At the SOGGA level, a neutral indium vacancy (site 2 of 2) in ordered MgIn0.8Ga0.2 (P4/mmm) (relative to the pure elements, supercell of 40 atoms) (remark: doubtful: it includes the strain energy of another functional's geometry) shows a formation enthalpy of 1.1 eV.

According to DFT (LDA), Be substituting for Mg in wurtzite MgTe (P63mc) (12.5% Be) has a theoretical max. energy gap near EF of 2.173 eV and a theoretical E_gap (HOMO-LUMO) of 2.173 eV. Measurements on undoped MgTe (β, wurtzite, P63mc) find a band gap of 3.49 eV (direct).

According to DFT-r2SCAN, the (100) facet of Ti2HfSiO8 (Cmm2) (9.6 Å slab) has a specific surface energy of 1.0 J/m^2.

According to HSE06+D3(BJ), a tantalum dopant on a titanium site in TiHfSe3Te (P21/m) (1 in every 4 substituted) (remark: doubtful: it includes the strain energy of another functional's geometry) has a substitution energy of 1.4 eV.

At the DD-r2SCANH level, a tin dopant on a tantalum site (3-fold site) in hexagonal perovskite Ta4Ba5O15 (1 in every 4 substituted) shows a theoretical max. energy gap near EF of 2.805 eV, a theoretical E_gap (HOMO-LUMO) of 0.000 eV, a total spin moment ms of the cell of 1 μB and a maximum spin magnetic moment on a single atom of 0.325 μB. Experiment gives undoped Ta4Ba5O15 (hexagonal layered perovskite, P-3m1) an optical gap of 3.97 eV (powder, 298 K, UV-vis diffuse reflectance).

At the DFT-PBEsol level, a film, in (001) orientation, of InZn3 (roughly 8 angstroms thick) shows an a-axis lattice constant of 5.264 Å, a lattice constant b of 12.55 Å, a ⟨dNN⟩ of 2.625 Å and a thickness between the outermost atoms of 6.554 Å.

According to r2SCAN+rVV10, Sc2CS (P63/mmc) has a DOS near EF (about ±0.2 eV) of 0.029 states/eV per atom.

According to DFT-r2SCAN, a 2D slab of Ta2PtS2Se4 (remark: doubtful) has a WF of 5.3 eV.